DFT results

We ran HSE06 on r²SCAN geometries on B interstitial at the Si core of the vacancy-type Frank partial in hexagonal SiC (P6$_{3}$mc) (4H polytype, b = 1/4[0001], ξ along ⟨11-20⟩, faulted (0001) plane, lowest-energy core among those searched, 12.3 Å line length per defect) (remark: not checked against measurements) and found that its transition level above the bulk valence band (+2/+1, in the bulk) is 1.48 eV and its transition level above the bulk valence band (+1/-1, in the bulk) is 2.61 eV.
We ran HSE06 on r²SCAN geometries on W substituting for C at the Lomer dislocation in cubic C (Fd-3m) (Burgers vector 1/2⟨110⟩, line along ⟨110⟩, glide plane (001), core structure: 5/7 ring, one defect per 10.1 Å of line) (remark: not checked against measurements; the crystal between the cell's cores is strongly sheared) and found that its transition level above the bulk valence band (+1/0, in the bulk) is 1.29 eV and its transition level above the bulk valence band (0/-1, in the bulk) is 4.28 eV.
When Li interstitial at a threading edge dislocation in hexagonal aluminum nitride AlN (P6$_{3}$mc) (Burgers vector 1/3⟨11-20⟩, line along [0001], glide plane (1-100), core structure: 4 ring, one defect per 10.0 Å of line) is calculated with DFT-r2SCAN (remark: not checked against measurements), the transition level above the bulk valence band (+1/0, at the core) is 2.20 eV and the transition level above the bulk valence band (0/-1, at the core) is 3.01 eV.
When substitutional B on the Al site at the As-core undissociated 60° dislocation in cubic aluminum arsenide AlAs (F-43m) (Burgers vector 1/2⟨110⟩, line along ⟨110⟩, glide plane (111), core structure: glide set, with a 5/7 ring and a single period, one defect per 16.1 Å of line) is calculated with DFT-r2SCAN (remark: not checked against measurements), the transition level above the bulk valence band (+2/0, at the core) is 0.76 eV.